First-principles data

Zr5NiPt2 in P-4m2 by HSE06 => calculated band gap 0.00 eV